Hf₀.₅Zr₀.₅O₂:(Mg,Ta) in the polar Pca2₁ phase, on 3.12% and 6.25% of cation sites respectively, stress-free, one quasi-random Zr15Hf14Ta2MgO64 cell, single domain, axis 1 the long one and 3 along the polarization as counted from fluorite by r2SCAN+rVV10 → clamped-ion piezoelectric constant e33 0.63 C/m2, e33 (internal-strain contribution) -2.16 C/m2, clamped-ion elastic constant C33 441 GPa
wurtzite-structure GaN containing 8.33 at.% beryllium and 8.33 at.% hafnium relative to total cations, stress-free, one quasi-random Ga40Be4Hf4N48 cell, single domain by r2SCAN+rVV10 → clamped-ion piezoelectric constant e33 -0.89 C/m2, e33 (internal-strain contribution) 1.87 C/m2, clamped-ion elastic constant C33 443 GPa
HfO₂:(Mg,Ta) in the polar Pca2₁ phase, on 3.12% and 6.25% of cation sites respectively, stress-free, one quasi-random Hf29Ta2MgO64 cell, single domain, axis 1 the long one and 3 along the polarization as counted from fluorite by r2SCAN+rVV10 → clamped-ion piezoelectric constant e33 0.61 C/m2, e33 (internal-strain contribution) -2.02 C/m2, clamped-ion elastic constant C33 456 GPa
polar orthorhombic (Pca21) ZrO2 with N on 1.56% of the anion sites and H on 1.56% of the anion sites, stress-free, Zr32O62NH cell, single domain, axis 1 the long one and 3 along the polarization as counted from fluorite by r2SCAN+rVV10 → clamped-ion piezoelectric constant e33 0.65 C/m2, e33 (internal-strain contribution) -2.10 C/m2, clamped-ion elastic constant C33 423 GPa